Calculated properties

At the GGA-PBEsol level, MnP-type palladium monogermanide (110) (6.1 Å slab) shows a mean density of states in a window of roughly ±0.2 eV centred on E$_{F}$ of 0.466 states/eV per atom. At the PET-OMat-S (machine-learned potential) level, Hf6FeAs2 (P-62m) shows a polycrystalline shear modulus in the Voigt-Reuss-Hill approximation of 62.54 GPa, an isotropic Young's modulus in the Voigt–Reuss–Hill (VRH) scheme of 162.0 GPa, an elastic constant C$_{11}$ of 206.6 GPa, an elastic constant C$_{12}$ of 86.30 GPa, an elastic constant C$_{13}$ of 104.6 GPa and an elastic constant C$_{33}$ of 180.4 GPa. According to GGA-PBEsol, the point defect Sc$_{Hf}$ (15-fold site) in Hf$_{5}$AlSn$_{2}$ (C2/c) (1 out of 20) has a mean density of states in a window of roughly ±0.4 eV centred on E$_{F}$ of 0.854 states/eV per atom. According to optB86b-vdW, a neutral Ga vacancy (site 3 of 5) in InGa5As3Sb3 (Pmm2) (24-atom cell, from the pure elements) (remark: doubtful: it includes the strain energy of another functional's geometry) has a formation enthalpy of 1.4 eV. At the LDA level, SnGe$_{3}$Si$_{9}$C (Cm) (remark: doubtful: it includes the strain energy of another functional's geometry) shows a formation energy referenced to the Cm phases of Ge$_{4}$Si$_{9}$C and Sn$_{4}$Si$_{9}$C of 9.641 meV atom⁻¹. At the SCAN+rVV10 level, Ta substituting for V in HfTiV2Ge2 (I4mm) (1 in 10) (remark: doubtful: it includes the strain energy of another functional's geometry) shows a substitutional energy of 0.2 eV. At the HSE level, Mn substituting for Ti in LiNbO3-type MgTiO3 (R3c) (1 in 8) shows a calculated largest gap near E$_{F}$ of 3.821 eV, a calculated E$_{LUMO}$ − E$_{HOMO}$ of 3.821 eV, a net spin magnetisation per cell of 3 μB and a highest spin magnetic moment among all atomic sites of 2.721 μB. When undoped MgTiO3 (R-3) is measured, the band gap is 3.7 eV (298 K). At the HSE level, the neutral point defect V$_{Ge}$ (6-fold site) in Ga$_{6}$Ge$_{5}$ (R-3c) (Ga-rich limit, 44-atom supercell) (remark: doubtful: it includes the strain energy of another functional's geometry) shows a formation enthalpy of 1.6 eV. At the SevenNet-l3i5 (machine-learned potential) level, CaPtP (P-6m2) shows an E$_{form}$ of -1.1 eV atom⁻¹. At the GGA-PBEsol level, Sn substituting for Sb in CsRbCd2Sb2 (P-3m1) (1 in 8) shows a substitutional energy of 1.0 eV. At the HISS level, Mg$_{2}$ZnS$_{2}$Se (100) (Cmc2$_{1}$) (6.0 Å slab) (remark: doubtful: it includes the strain energy of another functional's geometry) shows a γ$_{surf}$ of 0.6 J/m². According to r²SCAN, the (001) surface of Sc3Au2Ga4 (C2/m) (14.6 Å film) has a mean density of states in a window of roughly ±0.2 eV centred on E$_{F}$ of 0.426 states/eV per atom.